Task: estimate the r²SCAN result for rhombohedral Mg2InSbO6 (R3, no. 146).
Answer: position of the strongest Raman peak 701 cm^-1, integrated intensity of the strongest Raman line as a percentage of the total 30, Raman scattering efficiency S of the strongest mode 79 ×10⁻⁹ per cm per sr, combined scattering efficiency of all Raman-active modes 270 ×10⁻⁹ per cm per sr and ⟨ε∞⟩ 3.71